Calculated properties

r²SCAN+rVV10 predicts that NF3·3HF (P1, #1) has a shear modulus of 5 GPa and a Young's modulus of 12 GPa. r²SCAN+rVV10 gives Hg2 Se5 Zn5 (Pm, #6) a density of 6.56 g/cm³, an energy above competing phases of 38 meV/atom, a cohesive energy of 2.60 eV/atom and a states at Fermi level of 0.02 per eV per atom. r²SCAN+U predicts that a (01-12) slab of B2 Cr1 In1 O6 (R-3, #148) has a surface energy of 1.23 J/m². DFT-PBEsol gives C3 Cd2 Ti5 (R-3m, #166) a phonon-limited resistivity at 300 K along the best direction of 12.81 μΩ cm, a ratio of the highest to the lowest resistivity by direction of 9.56, a phonon-limited resistivity at 77 K by Ziman's formula of 2.18 μΩ cm, a rise of the phonon-limited resistivity with temperature at 300 K of 0.417 % per K, a Drude lifetime of the electrons at 300 K of 20.3 fs and a plasma energy in PBEsol of 3.64 eV.